Calculated properties

When HfZr2Ag (P4/mmm) is calculated with PBEsol, the lowest optical phonon frequency at Γ (imaginary shown as negative) is 84.10 cm⁻¹.
When the (001) facet of CaCO3 (P-1) (12.5 Å film) is calculated with HSE06, the surface energy is 0.36 J/m2. Experiment gives CaCO3 (R-3c) a surface energy of 0.23 J/m² (single crystal, solid-vapour).
When CdZnS2 (I-42d) is calculated with PET-OMAD-S (machine-learned potential), the polycrystalline shear modulus in the Voigt-Reuss-Hill approximation is 24.73 GPa, the Young's modulus (Voigt–Reuss–Hill average) is 66.13 GPa, the elastic stiffness c11 is 88.31 GPa, the elastic stiffness c12 is 58.51 GPa, the elastic stiffness c13 is 57.79 GPa and the elastic stiffness c33 is 84.83 GPa.
When a neutral Zn vacancy (4-fold site) in MgZn3Si2O8 (Imm2) (28-atom cell) is calculated with PBEsol+U, the total magnetization of the cell is 2 μB and the largest atomic spin magnetic moment is 0.308 μB.
When 4Hb-TaS2 is calculated with HSE06+D3(BJ), the mean density of states in a window of roughly ±0.4 eV centred on E_F is 0.407 states/eV per atom.
We ran PET-OMAD-S (machine-learned potential) on a neutral Au-on-In antisite defect in Ca3Au2AgIn3 (P31m) (27-atom cell, from the pure elements) and found that its formation energy E_f is 0.03 eV.
When the (010) facet of SnGe2Se2Te (Cmc21) (9.1 Å film) is calculated with r2SCAN, the IP is 4.63 eV.
When K4LiCuAsSb (Cm) is calculated with RS-DDH, the calculated bandgap is 1.84 eV.
We ran r2SCAN on Cl substituting for Te in TiTe (Pnma) (1 in 16) and found that its ΔE_sub is -0.10 eV.
We ran r2SCAN on Nb4Co3IrPb4 (P-43m) and found that its formation enthalpy is -0.04 eV/atom.
When Ta2PdS6 (C2/m) is calculated with r2SCAN+rVV10, the mean density of states in a window of roughly ±0.4 eV centred on E_F is 0.100 states/eV per atom.
When the neutral Zn vacancy (site 4 of 6) in Zn8SSe7 (P1) (32-atom cell) is calculated with r2SCAN, the avg. 1NN radial relaxation around the defect (+ outward, − inward) is -0.087 Å and the maximum change in position of a host atom is 0.150 Å.
We ran HSE06 on a neutral Sc vacancy (site 1 of 3) in Sc3GaAl2N6 (Pm) (24-atom cell) (remark: doubtful: the moment doesn't fit the electron count, so bands are partly filled on this k-mesh) and found that its calculated largest gap near E_F is 1.627 eV, its calculated HOMO-LUMO gap is 0.000 eV, its total magnetization of the cell is 2.75 μB and its largest atomic spin magnetic moment is 0.501 μB.
When a neutral Ru-on-Pt antisite defect (site 3 of 3) in Ti2RuPt5 (Pbam) (32-atom cell) is calculated with SCAN, the mean density of states in a window of roughly ±0.4 eV centred on E_F is 0.475 states/eV per atom.
We ran PBEsol on Rh2As2TeSe (P21) and found that its hole eff. mass (directional harmonic avg.) is 0.297 mₑ, its polycrystalline shear modulus in the Voigt-Reuss-Hill approximation is 83.15 GPa, its Young's modulus (Voigt–Reuss–Hill average) is 209.0 GPa, its ω_max(Γ) of the simulation cell is 271.6 cm⁻¹, its mixing energy relative to RhAsTe and RhAsSe in the P213 structure is 23.76 meV atom⁻¹ and its Poisson's ratio (Voigt–Reuss–Hill average) is 0.257.
We ran PBEsol on AgAu5Cu10 (Immm) and found that its formation enthalpy is -0.03 eV/atom.